Simulation summary

NaSr15Co8Nb8O48 (No. 216) by r2SCAN+U -> volume 12 Å³ per atom
Sc2Mg2Hf (I4/mmm) by r²SCAN -> volume 23 Å³ per atom
CsIr2In9 (P6/mmm) by r2SCAN+rVV10 -> volume 25 Å³ per atom
Ti4Fe2As3 (No. 38), spin-unpolarized by r²SCAN -> volume 14 Å³ per atom